First-principles data

[LDA+SOC] InGa2AlAs4 (I-42m), Pb substituting for Ga, 1 in 10 (remark: doubtful: it includes the strain energy of another functional's geometry): energy of substitution = 1.65 eV
[r²SCAN] CoRu5NbTa (#123), iron incorporated on the cobalt sublattice, 1 in 4 (remark: doubtful): cell spin magnetic moment = 11.16 μB
[GGA-PBEsol] ErNaCl4 (#13): total magnetic moment per atom = 0.50 Bohr magnetons per atom
[HSE] KHgTlTe (F-43m), As substituting for Te, 1 in 8 (remark: doubtful: the k-mesh, or the interpolation on it, may be too coarse): calculated largest gap near EF = 0.854 eV
[GGA-PBEsol] NiSbTe (P213), (001) surface, 12.5 Å film: vacuum work function = 4.55 eV
[PET-MAD-S 1.6+D3(BJ) (machine-learned potential)] In2GaP2Sb (I-4m2): volume = 26.1 A^3/atom
[r²SCAN] Al2MoTi3 (#164), (10-10) facet, 11.6 Å film: density of states within about 0.2 eV of the Fermi energy = 0.649 states/eV per atom
[r2SCAN+SOC] ZnPt2MgSr (#119): density of states within about 0.4 eV of the Fermi energy = 0.340 states/eV per atom
[HISS] PdCoGe (P-62m), neutral Co-on-Ge antisite (next to 3 Co, 2 Ge and 6 Pd), 27-atom cell (remark: not the ground state): density of states within about 0.4 eV of the Fermi energy = 0.241 states/eV per atom, DOS spin polarization near EF = -16.28 %, cell spin magnetic moment = 18.22 μB, highest spin moment of any atom = 1.965 μB
[r²SCAN] celestine (SrSO4) (#62), (001) facet, 6.9 Å film: CBM depth below vacuum = 1.40 eV
[TASK] Pd6Ba2BAs (#12): density of states within about 0.4 eV of the Fermi energy = 0.439 states/eV per atom
[mBEEF] Sn2In3NiY3 (#189), (10-10) facet, 6.5 Å film (remark: doubtful: it includes the strain energy of another functional's geometry): surface energy γ = 0.83 J m⁻²